According to r²SCAN, a neutral P vacancy defect in tetragonal GeMgP₂ (P4̄m2, no. 115) (32-atom cell) has a mean radial displacement of the defect's first coordination shell (positive outward) of -0.189 Å and a largest displacement magnitude among host-lattice atoms of 0.261 Å.
At the r²SCAN level, a neutral Al-on-Au antisite in tetragonal Y₃Au₂Al intermetallic (P4/mmm, no. 123) (24-atom cell) shows a mean radial displacement of the defect's first coordination shell (positive outward) of 0.022 Å and a largest displacement magnitude among host-lattice atoms of 0.351 Å.